HZO [No. 7], (V_Hf–W_Hf) defect complex, polar orthorhombic phase, Hf and Zr in alternate (001) planes, charge -1, spin 1/2, about C1 symmetry, nucleus: O with 2 Zr at 2.15 to 2.28 Å, 2 Hf at 2.17 to 2.25 Å and 1 O at 2.23 Å, 2.23 Å from the atom with the most spin by HSE06 (remark: this charge is never the stable one) -> ¹⁷O HFC principal value A_ii (lowest in magnitude) -21.1 MHz, ¹⁷O A-tensor eigenvalue of intermediate magnitude -21.3 MHz, ¹⁷O principal hyperfine coupling constant (largest in magnitude) -98.3 MHz, core-polarisation term of the isotropic ¹⁷O HFCC 21.5 MHz